{"compound": "a-InGaZnO4 at a low density of 5.24 g/cm³", "system": "O atom (bonded to 2 In and 1 Ga; 3.89 Å from the defect) at interstitial H (charge -1; as a hydroxyl; nearest metals Zn at 2.5 Å, In at 2.7 Å, In at 2.9 Å, Zn at 3.0 Å and In at 3.4 Å)", "method": "DFT-r2SCAN", "remark": "such values missed their lab check; a learned potential made the glass; the structure isn't a minimum in HSE06; it may ionize in a larger cell; metals trap two of the electrons, and in HSE06 such forms are almost never as stable as charge +1", "quadrupole coupling C_Q of ¹⁷O [MHz]": 6.36, "field-gradient asymmetry η": 0.21}